First-principles data

YSnTe₃ (yttrium tin telluride) in C2/m, #12
functional: r2SCAN+rVV10
remark: has imaginary modes; without LO-TO splitting
highest phonon wavenumber at q = 0 (without LO–TO splitting): 174 cm^-1

RbCON₄H in P1̄, #2
functional: DFT (r2SCAN)
remark: without LO-TO splitting
highest phonon wavenumber at q = 0 (without LO–TO splitting): 2853 cm^-1

K2LiCuH4 in Fddd
functional: DFT (r2SCAN)
remark: has imaginary modes; without LO-TO splitting
highest phonon wavenumber at q = 0 (without LO–TO splitting): 1380 cm^-1

Mn₂SnF₈ (manganese tin fluoride) in C2/m, #12
functional: r2SCAN+U
remark: without LO-TO splitting
highest phonon wavenumber at q = 0 (without LO–TO splitting): 601 cm^-1

WBiSbO₆ in C2, #5
functional: DFT (r2SCAN)
remark: without LO-TO splitting
highest phonon wavenumber at q = 0 (without LO–TO splitting): 1005 cm^-1

CaAl2Se2S2 in Cccm
functional: DFT (r2SCAN)
remark: without LO-TO splitting
highest phonon wavenumber at q = 0 (without LO–TO splitting): 487 cm^-1

AgB2PO6 in C2/c
functional: r2SCAN+rVV10
remark: without LO-TO splitting
highest phonon wavenumber at q = 0 (without LO–TO splitting): 1383 cm^-1

Eu2Mg3H10 in C2/m
functional: DFT (r2SCAN)
remark: has imaginary modes; without LO-TO splitting
highest phonon wavenumber at q = 0 (without LO–TO splitting): 1592 cm^-1

Pd₅Al₃ intermetallic in Pbam, #55
functional: DFT (r2SCAN)
remark: without LO-TO splitting
highest phonon wavenumber at q = 0 (without LO–TO splitting): 339 cm^-1

Bi₂FeO₆ (bismuth iron oxide) in P321, #150
functional: r2SCAN+U
remark: has imaginary modes; without LO-TO splitting
highest phonon wavenumber at q = 0 (without LO–TO splitting): 595 cm^-1

CaCsPS₄ in P2₁/m, #11
functional: r2SCAN+rVV10
remark: has imaginary modes; without LO-TO splitting
highest phonon wavenumber at q = 0 (without LO–TO splitting): 581 cm^-1

ZnBeS₂ (zinc beryllium sulfide) in Pna2₁, #33
functional: DFT (r2SCAN)
remark: without LO-TO splitting
highest phonon wavenumber at q = 0 (without LO–TO splitting): 569 cm^-1

Mg₃AsP in P2₁/m, #11
functional: r2SCAN+rVV10
remark: without LO-TO splitting
highest phonon wavenumber at q = 0 (without LO–TO splitting): 427 cm^-1

Cs5Nb2S4Cl9 in Immm
functional: r2SCAN+rVV10
remark: without LO-TO splitting
highest phonon wavenumber at q = 0 (without LO–TO splitting): 601 cm^-1

Zr₃Cu₄Ge₂ (zirconium copper germanide) in P6̄2m, #189
functional: DFT (r2SCAN)
remark: without LO-TO splitting
highest phonon wavenumber at q = 0 (without LO–TO splitting): 265 cm^-1

SrV2F12 in P-4m2
functional: r2SCAN+rVV10
remark: has imaginary modes; without LO-TO splitting
highest phonon wavenumber at q = 0 (without LO–TO splitting): 790 cm^-1

Li₄P₂O₇ in P1̄, #2
functional: DFT (r2SCAN)
remark: without LO-TO splitting
highest phonon wavenumber at q = 0 (without LO–TO splitting): 1196 cm^-1

Sr₂ZnMoO₆ (strontium zinc molybdenum oxide) in I4/m, #87
functional: DFT (r2SCAN)
remark: without LO-TO splitting
highest phonon wavenumber at q = 0 (without LO–TO splitting): 813 cm^-1

ScAlTe₃ (scandium aluminum telluride) in Ama2, #40
functional: r2SCAN+rVV10
remark: without LO-TO splitting
highest phonon wavenumber at q = 0 (without LO–TO splitting): 347 cm^-1

InAlSb₂ (indium aluminum antimonide) in P4̄m2, #115
functional: r2SCAN+rVV10
remark: without LO-TO splitting
highest phonon wavenumber at q = 0 (without LO–TO splitting): 315 cm^-1

BaYAgF₆ (barium yttrium silver fluoride) in P3̄1c, #163
functional: DFT (r2SCAN)
remark: without LO-TO splitting
highest phonon wavenumber at q = 0 (without LO–TO splitting): 461 cm^-1

LaCrAs₂O₈ in P3̄m1, #164
functional: r2SCAN+U
remark: has imaginary modes; without LO-TO splitting
highest phonon wavenumber at q = 0 (without LO–TO splitting): 966 cm^-1

Co₄Ni intermetallic in I4/m, #87
functional: DFT (r2SCAN)
remark: without LO-TO splitting
highest phonon wavenumber at q = 0 (without LO–TO splitting): 260 cm^-1

GaNaH₃BP₂O₁₀ in C2/c, #15
functional: DFT (r2SCAN)
remark: has imaginary modes; without LO-TO splitting
highest phonon wavenumber at q = 0 (without LO–TO splitting): 3555 cm^-1